In3GaSe4 [Cm]
functional: r2SCAN
theoretical band gap: 0.71 eV